First-principles data

According to transition-state theory on HSE06-D3(BJ)//r2SCAN+rVV10, tetrakis(dimethylamido)hafnium adsorbed on a full inhibitor layer of CF3COOH (bound by CF3COOH + OH* → C2O2F3* + H2O; 3.4 per nm²), less one molecule per cell, on amorphous SiO2 with 4.1 OH per nm² (1.45 nm² cell, gas at 10 Pa) (remark: not checked against measurements; one patch of a glass that a learned potential made; the slab has a lower form; with estimated vibrations) has a lg θ_eq for molecular adsorption at 250 °C, with no reactions considered of -9.6.
At the r2SCAN ΔSCF level, Ag incorporated on the Ga sublattice in InGaZnO4 (P2/m) (Ga and Zn ordered in rows, charge 0, atom: O with 1 Ga at 1.95 Å, 1 Ag at 2.02 Å and 2 Zn at 2.06 Å, 2.0 Å from the defect) (remark: such values missed their lab check) shows an initial-state O 1s binding-energy shift with respect to the corresponding site in the pristine crystal of 1.10 eV.